formula	case	functional	remark	nuclear quadrupole interaction constant C_Q(¹¹⁵In) [MHz]
In2O3 in the amorphous state	In atom (bonded to 5 O; 2.65 Å from the defect) at interstitial H (charge +1; as a hydroxyl; nearest metals In at 2.6 Å, In at 2.6 Å, In at 2.7 Å, In at 3.1 Å and In at 3.3 Å)	HSE06 on r2SCAN geometries	such values missed their lab check, which had only other elements; a learned potential made the glass	-361
low-density amorphous structure of InGaZnO4 at 4.75 grams per cubic centimetre	In atom (bonded to 4 O at 2.01 to 2.10 Å), pristine, quenched model 2	r2SCAN with semicore states	such values missed their lab check, which had only other elements; a learned potential made the glass	-132